DFT results

Cu3CS4 (space group I-42m), -1% uniaxial strain along [001]
functional: HISS
calculated band gap: 0.0 eV

trigonal Lu2InGaC2O2 (space group P3m1)
functional: DD-r2SCANH
calculated band gap: 2.2 eV